Calculated properties

According to PBEsol+D3(BJ), P substituting for Se (site 2 of 3) in SnSSe (P3m1) (1 in 12) (remark: doubtful) has a total magnetic moment per cell of 0.366 Bohr magnetons and a maximum local spin moment of 0.120 Bohr magnetons.